{"compound": "SrCaTi₂O₆ (strontium calcium titanium oxide)", "space_group": "Fm3̄m, cubic", "method": "SevenNet-0+D3(BJ) (machine-learned potential)", "volume per atom [A^3/atom]": 12}
{"compound": "K₃Na₃Sb₂O₈", "space_group": "P2, monoclinic", "method": "r2SCAN", "remark": "doubtful: it includes the strain energy of another functional's geometry", "energy of mixing ΔE_mix (reference states: K₃SbO₄ and Na₃SbO₄, both in space group P2/c) [meV/atom]": 51.11}
{"compound": "PbF₂ (lead fluoride)", "space_group": "Fm3̄m, cubic", "method": "PBE", "bulk elastic modulus [GPa]": 79, "observed": "bulk modulus 61.07 GPa (fluorite, single crystal, 300 K, adiabatic, ultrasonic pulse)"}
{"compound": "Ge3Si7", "space_group": "Cm", "system": "Al substituting for Ge (site 2 of 2), 1 in 9", "method": "PBE", "unit-cell edge length a [Å]": 6.780, "b-axis length [Å]": 19.66, "c lattice constant [Å]": 3.918, "mean dopant–neighbour distance over the 4 closest atoms [Å]": 2.442, "relative change in volume per atom [%]": 0.444}
{"compound": "tetragonal LaC₂", "method": "PBEsol", "E_f [eV per atom]": -0.1, "observed": "formation enthalpy -17 kcal/mol, or -0.246 eV/atom (298 K)"}
{"compound": "LiCd", "space_group": "Fd-3m", "method": "LDA", "DOS within ~0.2 eV of EF [states/eV per atom]": 0.311, "mean carrier speed at the Fermi energy [10⁵ m/s]": 10.62}
{"compound": "Fe2P-type BaI₂", "system": "Te substitutional on I (Te(I)) (11-fold site), 16.7% Te", "method": "PBE0", "computed E_gap (HOMO-LUMO) [eV]": 1.840, "net spin magnetization integrated over the cell [μ_B]": 1, "largest on-site spin moment [μ_B]": 0.450}
{"compound": "HfZrSn₂O₈ (hafnium zirconium tin oxide)", "space_group": "P1̄, triclinic", "method": "PBE", "volume per atom [A^3/atom]": 13}